When wurtzite Al0.75Sc0.25N alloyed with Y at 16.7% of the cation sites ((0001) film, biaxial strain ε = +3%, one quasi-random cation arrangement in an Al28Sc12Y8N48 cell) is calculated with r²SCAN (remark: the same calculation in r2SCAN+rVV10 missed its lab check), the k_t^2 is 31.5 %.
When the reaction Ir(hfac)* → Ir(CF3C(O)CC(CF3)O)* + H* on Ir(111) (hfac: hexafluoroacetylacetonate) is calculated with RPBE//rev-vdW-DF2, the intrinsic activation energy of the surface step, from the adsorbed reactant is 2.58 eV.
When an In atom (neighbours O at 2.07, 2.11, 2.15 and 2.22 Å; nearest metal In at 3.12 Å; 2.15 Å from the defect) with the most spin in its sphere at an O vacancy (charge +1; the missing O was bonded to 2 In and 2 Zn; nearest metals In at 2.1 Å, Zn at 2.2 Å, In at 2.3 Å, Zn at 2.5 Å and Zn at 3.5 Å) in amorphous multicomponent oxide with In, Ga and Zn cations in a mole ratio of 2:1:1 is calculated with LAK on r²SCAN geometries (remark: not checked against measurements; a learned potential made the glass; it may ionize in a larger cell; the isotropic part lacks core polarization; this form is never the stable one in HSE06), the isotropic hyperfine parameter a for In-115 is 1756 MHz, the A_min(¹¹⁵In) (hyperfine principal value of smallest magnitude) is 1706 MHz, the A_mid(¹¹⁵In) (hyperfine principal value of intermediate magnitude) is 1709 MHz and the largest-magnitude eigenvalue of the In-115 hyperfine matrix is 1853 MHz.
When adsorbed COOH on a ruthenium (0001) surface already covered with 1.3 ethylbenzene molecules per square nanometer (1.59 nm² cell, PhEt: ethylbenzene) is calculated with rev-vdW-DF2 (remark: this method missed its lab check on clean surfaces), the reaction energy to form it from the gases H2O, CH4 and H2 is 0.74 eV.